Calculated properties

Task: estimate the HSE06 result for Co₃NP in Cmcm.
Answer: D(E) averaged from about 0.2 eV below to about 0.2 eV above EF 0.202 states/eV per atom

Q: What does PBEsol give for WP2 in Cmc21?
A: The D(E) averaged from about 0.2 eV below to about 0.2 eV above EF is 0.181 states/eV per atom.

Task: estimate the optB88-vdW result for CuIr7 in Fm-3m.
Answer: D(E) averaged from about 0.2 eV below to about 0.2 eV above EF 1.352 states/eV per atom

Q: What does r²SCAN-L give for La₂NAs in P4/mmm?
A: The D(E) averaged from about 0.2 eV below to about 0.2 eV above EF is 0.145 states/eV per atom.

Task: estimate the vdW-DF3-opt1 result for CuAg₃Se₂ in R32.
Answer: D(E) averaged from about 0.2 eV below to about 0.2 eV above EF 0.062 states/eV per atom

Task: estimate the r²SCAN-L result for Sn₂InPd₃ in P6/mmm (with the lattice vectors of Ni₃InSn₂).
Answer: D(E) averaged from about 0.2 eV below to about 0.2 eV above EF 0.229 states/eV per atom

Q: What does PBEsol give for Ti₂YN₃ in I4/mmm?
A: The D(E) averaged from about 0.2 eV below to about 0.2 eV above EF is 0.402 states/eV per atom.

Q: What does HSE06 give for Sn₃AgAu₄La₂ in P4̄m2?
A: The D(E) averaged from about 0.2 eV below to about 0.2 eV above EF is 0.409 states/eV per atom.